DFT results

crystal  system  functional  remark  ΔEB(O 1s) with respect to the pristine-film O average [eV]
amorphous InGaZnO4 (a-InGaZnO4)  O atom (neighbours In at 2.11 Å (which has 5 O), In at 2.12 Å (5 O), In at 2.13 Å (5 O); 2.77 Å from the defect) at an O vacancy holding one H (charge +1; as H on metal; the missing O was bonded to 1 In, 1 Ga and 1 Zn; nearest metals Ga at 2.0 Å, Zn at 2.0 Å, In at 2.5 Å, Zn at 3.2 Å and In at 3.4 Å)  r2SCAN ΔSCF  not checked against measurements; a learned potential made the glass; without the cell's charged background, about 0.2 eV higher per unit of positive charge  0.04